Calculated properties

compound	symmetry	system	functional	remark	result
the reaction Ni(acac)* + H* → Ni* + Hacac* on Al-terminated Ni2Al3(10-11)	-	Hacac: acetylacetone (enol), acac: acetylacetonate	r2SCAN+rVV10//rev-vdW-DF2	the same calculation in rev-vdW-DF2 missed its lab check; the barrier may be far too high, as the path may not begin at the reactant's lowest pose; only an estimate, as no saddle converged	activation barrier from the separately adsorbed reactants 2.21 eV
amorphous In-Ga-Zn oxide (In:Ga:Zn = 3:2:1)	-	Ga atom (bonded to 4 O; 3.55 Å from the defect) at an O vacancy holding two H (charge +2; as one H on metal and a hydroxyl; the missing O was bonded to 2 In and 2 Ga; nearest metals Ga at 1.7 Å, In at 2.3 Å, In at 2.4 Å, Ga at 2.6 Å and In at 3.5 Å)	HSE06 on r2SCAN geometries	such values missed their lab check; a learned potential made the glass	quadrupole coupling C_Q of ⁷¹Ga -35.3 MHz
α-Al2O3(1-102) hydroxylated to 4.1 terminal OH and 4.1 bridging OH per nm²	-	etch step *Al + *OH + HF(g) + H2O(g) → *Al-F + H2O(g) + H2O(g) (HF turning OH into H2O, with H2O as the proton's relay), A_cell = 1.22 nm²	r2SCAN+rVV10	-	change in the cell's outward dipole (after the step, with any gaseous product gone, from the surface before the step) -0.19 e Å
near-interface trivalent silicon (two Si back bonds, one O back bond), HfO2 on Si(001)	-	0.6 Å into the Si from interface 2, the lower (001) face of Si against HfO2, total charge 0, reaction: Si-H → bare Si + H on a nearby anion	HISS + transition-state theory with a kT/h prefactor	one path at one site in one model; the same calculation in HSE06 missed its lab check	log10 of the zero-point-corrected forward rate per second (at 125 °C) -8.5; log10 of the zero-point-corrected forward rate per second (at 400 °C) 0.5
PtF6·(CH3)2NNH2 adduct preceding gas-phase protolysis to Pt(CH3N(CH3)NH)F5 and HF	-	in the S = 1 spin state	r2SCAN-D4//ωB97X-D3(BJ)	not checked against measurements; strong spin-orbit coupling is left out	enthalpy at 298 K relative to the separated reactants -300.9 kJ/mol
reaction NiCp(NO)* + H* → Ni(NO)* + CpH* on Ni(111)	-	-	rev-vdW-DF2	this method missed its lab check; the path's real top is probably higher; only an estimate, as no saddle converged	activation barrier from the separately adsorbed reactants 1.12 eV
gaseous CoMe(CO)	-	name: carbonyl(methyl)cobalt	G0W0@ωB97X-D3(BJ)//ωB97X-D3(BJ)	not checked against measurements	binding energy of occupied level 7 (counted from the highest, with levels of like energy grouped) 10.5 eV; binding energy of occupied level 8 (counted from the highest, with levels of like energy grouped) 11.0 eV; binding energy of occupied level 9 (counted from the highest, with levels of like energy grouped) 12.8 eV; binding energy of occupied level 10 (counted from the highest, with levels of like energy grouped) 12.8 eV; binding energy of occupied level 11 (counted from the highest, with levels of like energy grouped) 16.2 eV; binding energy of occupied level 12 (counted from the highest, with levels of like energy grouped) 16.3 eV
Si replacing C near the interface between nitrided SiO2 and the 4H-SiC(11-20) substrate	-	in 4H-SiC, 5.3 Å from interface 2, site coordinated by 4 Si	r2SCAN meta-GGA	one site in one model; the same calculation in HSE06 missed its lab check	transition level above valence band of 4H-SiC (+1/0) 0.01 eV
a-In–Ga–Zn–O with cation ratio In:Ga:Zn = 5:1:6	-	In atom (with a share of the trapped electrons; neighbours O at 2.06, 2.13 and 2.15 Å; nearest metal In at 2.73 Å; 2.67 Å from the defect) at interstitial H (charge -1; as a hydroxyl; nearest metals Zn at 2.6 Å, In at 2.7 Å, Ga at 2.8 Å, Zn at 2.8 Å and In at 2.8 Å)	LAK ΔSCF on r2SCAN geometries	not checked against measurements; a learned potential made the glass; it may ionize in a larger cell; metals trap two of the electrons, and in HSE06 such forms are almost never as stable as charge +1; without the cell's charged background, about 0.2 eV higher per unit of positive charge	core-level In 3d binding-energy shift (relative to its element's mean in the defect-free film) -0.51 eV
AlCl3* dissociation into AlCl2* and Cl* on Al-terminated Al3Ti(110) with 6.4 preadsorbed I atoms per nm²	-	slab cell with a surface area of 1.4 nm²	RPBE//rev-vdW-DF2	the layer has a lower arrangement that the search missed; the saddle has no imaginary mode on a rigid slab; getting through the layer probably has a higher barrier; the saddle is mainly another motion than the bond's breaking; it binds differently on the clean surface	energy of the transition state less that on the clean surface, both relative to the gas 3.39 eV
the aqueous cleavage of the In-N bond of In(NH2)2(NH3)-NHIn(NH2)2(NH3) (a cluster model of InN) by water	-	3 further explicit waters, in pure water, hydrolysis	r2SCAN-D4/SMD//B3LYP-D4	this method missed its lab check; includes the metal's uptake of water; the metal may hold too few waters; forms with a further bridge, which can be much lower, were left out	Gibbs energy of the reactant complex relative to the separated reactants (25 °C) -211.8 kJ/mol; Gibbs energy of the transition state relative to the separated reactants (In-N breaks, 25 °C) -169.7 kJ/mol; Gibbs energy of the product complex relative to the separated reactants (25 °C) -183.9 kJ/mol
zincite (ZnO)	-	Br-for-O substitution, q = +1, n_def = 1 × 10²⁰ cm⁻³, no scattering by free carriers	HSE06 (partly with r2SCAN force constants) + T-matrix and Boltzmann transport	the same calculation in r2SCAN missed its lab check on dopants that give free carriers; the defect's scattering is probably a little low	lattice thermal conductivity at 300 K (perpendicular to c) 32.9 W/(m K); lattice thermal conductivity at 300 K (along c) 34.5 W/(m K)
a-InGaO (In:Ga = 1:2)	-	O atom (bonded to 2 In and 1 Ga; 3.44 Å from the defect) at an O vacancy holding one H (charge -1; as H on metal; the missing O was bonded to 2 In and 1 Ga; nearest metals In at 1.9 Å, In at 1.9 Å, Ga at 1.9 Å, In at 3.3 Å and Ga at 3.5 Å)	r2SCAN meta-GGA	not checked against measurements; a learned potential made the glass; metals trap two of the electrons, and in HSE06 such forms are almost never as stable as charge +1; without the cell's charged background, about 0.2 eV higher per unit of positive charge; with the core hole its sign may differ	initial-state O 1s binding-energy shift (relative to its element's mean in the defect-free film) -0.49 eV; initial-state O 1s binding-energy shift (relative to the same atom without the defect) -0.35 eV
the gas-phase ligand exchange Ti(CH3)Cl3 + SiH2I2 → TiCl3I + SiH2ICH3	-	-	ωB97X-D3(BJ)	-	Ti-I distance (new bond in the first product) 2.50 Å; Ti-I Mayer bond order (new bond in the first product) 1.30; Hirshfeld charge on the Ti in the first product 0.36 e
a-In–Ga–Zn–O with cation ratio In:Ga:Zn = 1:3:6	-	Ga atom (bonded to 4 O; 2.58 Å from the defect) at an O vacancy holding one H (charge -1; as H on metal; the missing O was bonded to 1 In, 1 Ga and 2 Zn; nearest metals Zn at 1.5 Å, Ga at 1.7 Å, Zn at 2.0 Å, In at 2.6 Å and Ga at 3.5 Å)	r2SCAN meta-GGA	such values missed their lab check; a learned potential made the glass; metals trap two of the electrons, and in HSE06 such forms are almost never as stable as charge +1; the sign means little, as η is near 1	quadrupole coupling C_Q of ⁷¹Ga 22.0 MHz; field-gradient asymmetry η 0.99
the gas-phase oxidative addition Ir(Me-amd)(CO)2 + Si2H6 → Ir(Me-amd)(SiH3)2(CO)2	-	Me-amd: N,N'-dimethylacetamidinate	transition-state theory with Eckart tunneling on PBE0-D3(BJ)//ωB97X-D3(BJ)	the same calculation in ωB97M-V missed its lab check on rates; may be far slower at low pressure	log10 of the rate constant in cm³ molecule⁻¹ s⁻¹ (100 °C, high-pressure limit) -20.3; log10 of the rate constant in cm³ molecule⁻¹ s⁻¹ (200 °C, high-pressure limit) -19.2; log10 of the rate constant in cm³ molecule⁻¹ s⁻¹ (300 °C, high-pressure limit) -18.5; log10 of the rate constant in cm³ molecule⁻¹ s⁻¹ (400 °C, high-pressure limit) -18.0
amorphous In-Zn oxide (In:Zn = 1:5)	-	Zn atom (bonded to 4 O at 1.91 to 2.10 Å), defect-free, quenched sample 6	r2SCAN meta-GGA	such values missed their lab check; a learned potential made the glass	quadrupole coupling C_Q of ⁶⁷Zn 23.9 MHz; field-gradient asymmetry η 0.21
a-GaZnO (Ga:Zn = 2:1)	-	O atom (bonded to 2 Ga and 1 Zn; 2.96 Å from the defect) at an O vacancy holding two H (charge +2; as one H on metal and a hydroxyl; the missing O was bonded to 2 Ga and 2 Zn; nearest metals Ga at 1.9 Å, Zn at 1.9 Å, Ga at 2.4 Å, Zn at 2.5 Å and Zn at 3.3 Å)	r2SCAN meta-GGA	not checked against measurements; a learned potential made the glass; without the cell's charged background, about 0.2 eV higher per unit of positive charge; with the core hole its sign may differ	initial-state O 1s binding-energy shift (relative to its element's mean in the defect-free film) 0.46 eV; initial-state O 1s binding-energy shift (relative to the same atom without the defect) 0.19 eV
diffusion of the interstitial H along the Σ5 (210)[001] symmetric tilt grain boundary in fluorite NiSi2	-	-	RPBE	not checked against measurements	segregation energy from the same defect in bulk NiSi2 (negative if bound) -1.22 eV
ZnS	P63mc	cleavage on the (0001) plane, wurtzite structure, cut between atomic planes 2.34 Å apart, with Zn outermost on one side and S on the other	r2SCAN+rVV10 on r2SCAN geometries	not checked against measurements	peak traction (in rigid separation, estimated at r2SCAN's peak opening) 18.0 GPa
interstitial H near the interface of nitrided SiO2 on Si0.75Ge0.25(110) strained to Si	-	5.1 Å into the amorphous SiO2 from interface 2, bonded to 1 O at charge +1, bonded to 1 Si at charge -1, Fermi level at the VBM of Si0.75Ge0.25, against H2 molecules	HSE06 hybrid DFT	one site in one model; its depth differs with its charge; not checked against measurements	formation energy (charge +1) 0.83 eV; formation energy (charge -1) 1.86 eV
amorphous SiO2 surface at a coverage of 4.1 OH per nm²	-	O atom (bonded to C and Hf; accepting an H bond from O; one of 4 alike) of intact adsorbed Hf(OiPr)4, adsorbed at an areal density of 0.34/nm²	PBEsol ΔSCF on r2SCAN+rVV10 geometries	not checked against measurements; one small patch, and a learned potential made the glass; the surface is metastable, as it has a lower form; at best metastable, as a reacted form is lower	core-level O 1s binding-energy shift (relative to O bonded to C and Hf in gaseous Hf(OiPr)4) -0.05 eV
zinc-blende GaAs	F-43m	Si on As's site next to a vacancy of As, charge +2, Cs symmetry	HSE06 at r2SCAN's lattice	-	mean distance from Si to 4 Ga neighbours (for the defect's Si, 64-site cell, one k-point) 2.368 Å
(0001)-cut slab of B4 (wurtzite, P63mc) AlN with 2 cationic layers and vacuum on both sides	-	2×2 slab, F⁻ on the positive side and H⁺ on the negative side, each at a coverage of 3 per 33 Å²	r2SCAN+rVV10	not checked against measurements	surface stress along the cell's 6.20 Å edge (positive if tensile) 0.94 N/m; surface stress perpendicular to the cell's 6.20 Å edge (positive if tensile) 0.94 N/m; magnitude of the shear surface stress along the cell's 6.20 Å edge 0.00 N/m